Calculated properties

## SrTiPd2Al in I-4m2, no. 119
r2SCAN meta-GGA results
density: 6.080 g/cm^3
mean distance to the closest neighbouring atom: 2.724 Å
lattice parameter a: 4.193 Å
c-axis length: 11.66 Å
average distance from the Ti site to its 4 nearest neighbors: 2.586 Å

## W2Ti2GeSi7 in P4mm, no. 99
r2SCAN meta-GGA results
density: 7.298 g/cm^3
mean distance to the closest neighbouring atom: 2.628 Å
lattice parameter a: 3.211 Å
c-axis length: 16.17 Å
average distance from the Ti site to its 10 nearest neighbors: 2.665 Å